4H-SiC, complex formed by hydrogen in an interstitial position and carbon-site chlorine, 4H polytype, charge 0, on the C site with 4 Si at 1.88 to 1.90 Å, atom: Cl with 4 Si at 2.21 to 2.61 Å, part of the defect
functional: PBEsol ΔSCF on r²SCAN geometries
remark: such values missed their lab check, which had only other elements
core-level Cl 2p binding-energy shift (relative to Cl on C's site at charge +3): -1.84 eV